Simulation summary

compound, symmetry, case, functional, remark, result
SrPdAuGa2, Cmme, "neutral vacancy on the palladium sublattice, simulation box of 30 atoms", rev-vdW-DF2, -, D(E) averaged from about 0.4 eV below to about 0.4 eV above EF 0.473 states/eV per atom
Nb2GaC MAX phase, P6_3/mmc, "fluorine substituting for carbon, 1-in-8 replacement", GGA-PBEsol, -, D(E) averaged from about 0.4 eV below to about 0.4 eV above EF 0.413 states/eV per atom
TiV5Sb2, P-4m2, "silicon substituting for antimony, 1-in-8 replacement", GGA-PBEsol, -, D(E) averaged from about 0.4 eV below to about 0.4 eV above EF 1.112 states/eV per atom
CoNi5S8, F-43m, "Se substituting for S (next to 4 Ni), 6.25% Se", r²SCAN, -, D(E) averaged from about 0.4 eV below to about 0.4 eV above EF 0.543 states/eV per atom
Nb2W5Mo5, C2/m, "rhenium substituting for tungsten (next to 3 Mo, 2 Nb and 3 W), dopant: Re, 20%", rev-vdW-DF2, -, D(E) averaged from about 0.4 eV below to about 0.4 eV above EF 0.534 states/eV per atom
LaGa3, P6_3/mmc, -, rMS-RPBEl, -, D(E) averaged from about 0.4 eV below to about 0.4 eV above EF 0.302 states/eV per atom
Y2Ir4CuP3, P-4m2, -, r²SCAN, -, D(E) averaged from about 0.4 eV below to about 0.4 eV above EF 0.312 states/eV per atom
TiMoSi3C5, P3m1, -, r²SCAN, -, D(E) averaged from about 0.4 eV below to about 0.4 eV above EF 0.319 states/eV per atom
La2Zn2CdGa2, C2/m, -, r2SCAN+SOC, -, D(E) averaged from about 0.4 eV below to about 0.4 eV above EF 0.533 states/eV per atom
Mg2RhAu, P4/mmm, "zinc substituting for gold, 1-in-8 replacement", vdW-DF2, -, D(E) averaged from about 0.4 eV below to about 0.4 eV above EF 0.320 states/eV per atom
Ta2W3Mo4, P-3m1, -, HSE, -, D(E) averaged from about 0.4 eV below to about 0.4 eV above EF 0.313 states/eV per atom
In4SiGeO2, C2, -, GGA-PBEsol, "doubtful: the average over energy may be far from the value at the Fermi level itself, and can even change the other way", D(E) averaged from about 0.4 eV below to about 0.4 eV above EF 0.144 states/eV per atom
Zr3Ir2PdAl3, P-62m, -, TM, -, D(E) averaged from about 0.4 eV below to about 0.4 eV above EF 0.442 states/eV per atom
V3CuAg, Fmm2, -, GGA-PBEsol, doubtful: it relaxed to a cell whose proportions differ from the given one's by over 8%, "D(E) averaged from about 0.4 eV below to about 0.4 eV above EF 0.817 states/eV per atom; E_mix (ref. V3Cu2 and V3Ag2, both I4/mmm) 15.30 meV per atom"
Sr2N2I, C2/c, -, r²SCAN, -, D(E) averaged from about 0.4 eV below to about 0.4 eV above EF 0.403 states/eV per atom
Cr3Rh5, Amm2, -, r2SCAN+rVV10, -, D(E) averaged from about 0.4 eV below to about 0.4 eV above EF 1.089 states/eV per atom; spin polarization near EF 48.23 %; maximum atom-resolved spin moment 2.946 Bohr magnetons
Sr2PdGe2, C2/m, -, r²SCAN, -, D(E) averaged from about 0.4 eV below to about 0.4 eV above EF 0.496 states/eV per atom
Ir3NiSi2, Pmc2_1, "aluminum substituting for silicon (next to 9 Ir and 1 Ni), 1-in-8 replacement", GGA-PBEsol, -, D(E) averaged from about 0.4 eV below to about 0.4 eV above EF 0.581 states/eV per atom
VPt2Se6, P-31m, "indium substituting for platinum, dopant: In, 25%", r2SCAN+D3(BJ), -, D(E) averaged from about 0.4 eV below to about 0.4 eV above EF 0.534 states/eV per atom; spin polarization near EF 46.43 %; net μ_spin per cell 2.329 Bohr magnetons; maximum atom-resolved spin moment 1.668 Bohr magnetons
Ti3VO8, P2/m, "chlorine substituting for oxygen (site 4 of 4), 1-in-32 replacement", GGA-PBEsol, -, D(E) averaged from about 0.4 eV below to about 0.4 eV above EF 0.267 states/eV per atom; spin polarization near EF 80.48 %; net μ_spin per cell 5 Bohr magnetons; maximum atom-resolved spin moment 1.012 Bohr magnetons
Hf3Ti4CN6, R3m, "tin substituting for titanium (site 3 of 4), dopant: Sn, 8.33%", TM, -, D(E) averaged from about 0.4 eV below to about 0.4 eV above EF 0.355 states/eV per atom
Hf7ZrC3N5, P3m1, "O substituting for N (site 1 of 5), 20% O", optB88-vdW, -, D(E) averaged from about 0.4 eV below to about 0.4 eV above EF 0.277 states/eV per atom
CrPt4Ni3, C2/m, "lithium substituting for nickel (next to 4 Ni and 8 Pt), 1-in-12 replacement", r2SCAN+rVV10, -, D(E) averaged from about 0.4 eV below to about 0.4 eV above EF 0.895 states/eV per atom; spin polarization near EF -21.09 %; net μ_spin per cell 24.23 Bohr magnetons; maximum atom-resolved spin moment 2.875 Bohr magnetons
Ti2CrRh, P4/mmm, "neutral titanium antisite on the rhodium site, simulation box of 32 atoms", vdW-DF3-opt1, -, D(E) averaged from about 0.4 eV below to about 0.4 eV above EF 0.929 states/eV per atom